Computed values

When the MoSi2(10-11) surface reaction SiClF2* → SiF2* + Cl* (hexagonal crystal structure, Si-terminated slab) is calculated with rev-vdW-DF2 (remark: this method missed its lab check; the saddle has no imaginary mode on a rigid slab), the activation barrier from the adsorbed reactant is 0.09 eV.

We ran rev-vdW-DF2 on the dissociation of adsorbed SiSiSi into adsorbed Si2 and Si on Ir(211) (remark: this method missed its lab check; an adsorbate's atoms are at most weakly bonded to each other; the barrier may be too low, as DFT didn't follow the whole path) and found that its activation barrier from the adsorbed reactant is 0.51 eV.

We ran optB88-vdW//rev-vdW-DF2 on SiF2CH3* -> SiFCH3* + F* on RhSi(011) with the MnP structure, Si-terminated, in the b < a < c setting (remark: the same calculation in rev-vdW-DF2 missed its lab check; the saddle has no imaginary mode on a rigid slab) and found that its activation barrier from the adsorbed reactant is 0.03 eV.

When splitting of Al(CH3)3F* into co-products Al(CH3)2F* and CH3* on the (321) face of molybdenum is calculated with r2SCAN+rVV10//rev-vdW-DF2 (remark: the same calculation in rev-vdW-DF2 missed its lab check; a bond is so stretched that an adsorbate may be little more than its pieces; the barrier may be far too high, as the path may not begin at the reactant's lowest pose; the path may not begin at the reactant's pose), the activation barrier from the adsorbed reactant is 0.40 eV.

We ran optB88-vdW//rev-vdW-DF2 on the decomposition SiI2* → SiI* + I* over Ni-terminated δ-Ni2Si(100), indexed with b < a < c (remark: the same calculation in rev-vdW-DF2 missed its lab check; a bond is so stretched that an adsorbate may be little more than its pieces; the saddle has no imaginary mode on a rigid slab) and found that its activation barrier from the adsorbed reactant is 0.04 eV.

We ran optB88-vdW//rev-vdW-DF2 on the reaction CCHCHCHC* → CCHCCHC* + H* on Ni(111) (remark: the same calculation in rev-vdW-DF2 missed its lab check) and found that its activation barrier from the adsorbed reactant is 1.42 eV.

We ran r2SCAN+rVV10//rev-vdW-DF2 on the reaction SiHCl3* → SiCl3* + H* on Co/Si-terminated CoSi(100) precovered with 7.7 O per nm² (1.17 nm² cell) (remark: the same calculation in rev-vdW-DF2 missed its lab check on clean surfaces' barriers; the surface itself rearranges; the energy of spin polarization is rev-vdW-DF2's; the layer rearranges into a lower form than its reference; an adsorbed state may be short-lived; it may split as it lands; the layer has a lower arrangement that the search missed; counts from the reactant's rearranged layer; the barrier may be too low, as DFT didn't follow the whole path; the slab's lower magnetic state isn't used) and found that its activation barrier from the adsorbed reactant is 0.28 eV.

We ran rev-vdW-DF2 on splitting of CCHCHCCHC* into co-products CCHCHC* and CHC* on the (0001) face of cobalt (remark: this method missed its lab check; the saddle has no imaginary mode on a rigid slab; the barrier may be too low, as DFT didn't follow the whole path) and found that its activation barrier from the adsorbed reactant is 0.97 eV.

We ran r2SCAN+rVV10//rev-vdW-DF2 on HI(ads) → H(ads) + I(ads) on Rh(111) with 6.0 I atoms per nm² preadsorbed (A = 1.01 nm²) (remark: the same calculation in rev-vdW-DF2 missed its lab check on clean surfaces' barriers; the saddle is mainly another motion than the bond's breaking; the slab's lower magnetic state isn't used) and found that its activation barrier from the adsorbed reactant is 0.19 eV and its reverse activation barrier from the separately adsorbed products is 1.19 eV.

When the splitting of Mo(PF3)2* into Mo(PF3)* and PF3* on the Mo3Si(110) surface with silicon as the outermost layer is calculated with rev-vdW-DF2 (remark: this method missed its lab check), the activation barrier from the adsorbed reactant is 1.13 eV.

When the reaction CuO(Me-amd)* → CuO* + Me-amd* on Cu(111) (Me-amd: N,N'-dimethylacetamidinate) is calculated with RPBE//rev-vdW-DF2, the activation barrier from the adsorbed reactant is 0.85 eV.

We ran r2SCAN+rVV10//rev-vdW-DF2 on H loss from CH3CH2C* to give CH3CHC* and H* on Si-terminated C49-TiSi2(021) (a axis shortest, b axis longest) (remark: the same calculation in rev-vdW-DF2 missed its lab check) and found that its activation barrier from the adsorbed reactant is 1.18 eV.

When the dissociation of adsorbed CH3NC(CH3)NCH2 into adsorbed CH3NC(CH3)NCH and H on Ru(0001) is calculated with r2SCAN+rVV10//rev-vdW-DF2 (remark: the same calculation in rev-vdW-DF2 missed its lab check), the activation barrier from the adsorbed reactant is 0.43 eV and the energy of the transition state relative to the gas-phase reactant is -3.32 eV.

When AlHI* → AlH* + I* on Al/Rh-terminated RhAl(110) is calculated with optB88-vdW//rev-vdW-DF2 (remark: the same calculation in rev-vdW-DF2 missed its lab check; a bond is so stretched that an adsorbate may be little more than its pieces), the activation barrier from the adsorbed reactant is 0.52 eV.

When the reaction CoCp(CO)* → Co(Cp)* + CO* on Co/Si-terminated CoSi2(110) is calculated with rev-vdW-DF2 (remark: this method missed its lab check), the activation barrier from the adsorbed reactant is 0.61 eV.

When the surface reaction CH2CCHCCH2* → CH2CCHCCH* + H* on the Si-terminated PtSi(011) surface (axes b < a < c) is calculated with RPBE//rev-vdW-DF2, the activation barrier from the adsorbed reactant is 1.50 eV.